Within r²SCAN+rVV10 with HSE06 band edges, samarium substituting for germanium in orthorhombic GeS (in the growth regime where the defect forms most readily) (remark: further charges may be stable) is found to have a formation energy for EF in the middle of the band gap of 1.10 eV. Within r²SCAN with HSE06 band edges, a vacant carbon site in hexagonal Al1 C1 O1 Sc1 (space group P6₃mc, no. 186) (in the growth regime where the defect forms most readily) (remark: further charges may be stable) is found to have an E_f(q = +2, EF = E_VBM) of -0.75 eV and an E_f(q = +1, EF = E_VBM) of 0.85 eV. The (110) surface plane of cubic ZrCoBi intermetallic (space group F-43m, no. 216) (top layer ZrCoBi, then ZrCoBi, from the bulk band edges) was studied in hybrid DFT (HSE06), where its electron affinity (EA) equals 3.01 eV. The (110) surface plane of orthorhombic Al4 C1 O4 (space group Cmc2₁, no. 36) (top layer Al, then Al and CO₂, from the bulk band edges) was studied in DFT (r2SCAN), where its electron affinity (EA) equals 1.29 eV. The (001) surface plane of monoclinic VP₂ (vanadium phosphide) (space group C2/m, no. 12) (top layer P, then V) was studied in DFT (r2SCAN), where its directionally averaged tensile surface stress equals 4.4 N/m. Within r²SCAN with HSE06 band edges, a vacant silver site in orthorhombic Ag1 Cu2 P1 S4 (space group Pmn2₁, no. 31) is found to have an acceptor ionization energy (0/-) of 0.11 eV and an E_CBM - E(0/-) of 2.31 eV. Within DD-RSH-CAM, Pb on Bi's site in Bi2Ge3O9 (space group P63/m) is found to have an E(+/0) - E_VBM of 1.31 eV, a donor ionization energy (+/0) of 4.60 eV, an acceptor ionization energy (0/-) of 1.83 eV and an E_CBM - E(0/-) of 4.08 eV. An indium antisite on the barium site in tetragonal Ba₃In₂O₆ (barium indium oxide) (space group I4/mmm, no. 139) (Wyckoff site 2a, (x, y, z) = (0, 0, 0), atomic chemical potentials minimizing the defect formation energy) was studied in r²SCAN with HSE06 band edges, where its formation energy for EF in the middle of the band gap equals 0.31 eV.